DFT results

[r2SCAN] CrMn2ZnO6 [R3, #146], (0001) in-plane biaxial strain of -0.75%: highest spin moment of any atom = 3.402 μB, strain energy = 1.351 meV atom⁻¹, ⟨σ∥⟩ (tension positive) = -2.731 GPa
[PBEsol] FeCs2BrF6 [I4/mmm, #139], +2.4% uniaxial strain parallel to [110]: highest spin moment of any atom = 4.048 μB, strain energy = 0.999 meV atom⁻¹, uniaxial tensile stress (negative in compression) = 0.895 GPa
[r2SCAN] Ce2CN2O2 [P-3m1, #164], lattice fixed to that of Sm2CN2O2: highest spin moment of any atom = 0.900 μB
[r2SCAN] Zn3TlFeO6 [R3m]: highest spin moment of any atom = 4.117 μB
[HSE06] PbFeTeO6 [P-31c, #163]: highest spin moment of any atom = 1.943 μB
[HSEsol] Ru3Cd2O8 [C2/m, #12]: highest spin moment of any atom = 1.336 μB
[MS-B86bl] FeRbF6 [R-3m, #166], lattice fixed to that of RbRuF6: highest spin moment of any atom = 2.381 μB
[PBEsol] RhBaSbO6 [P-31c, #163], lattice fixed to that of BaRhBiO6: highest spin moment of any atom = 1.013 μB
[HISS] Cr2OSBr2 [Pmmn, #59], pressurized to 1 GPa: highest spin moment of any atom = 2.802 μB
[HSE06] NdKSe2 [R-3m, #166] (remark: not the ground state): highest spin moment of any atom = 2.997 μB
[r2SCAN] CrGd2O6 [I-42m, #121], lattice fixed to that of Gd2MoO6: highest spin moment of any atom = 6.755 μB
[r²SCAN+rVV10] MnPb4Se2Te3 [I4mm, #107] (remark: not the ground state): highest spin moment of any atom = 4.587 μB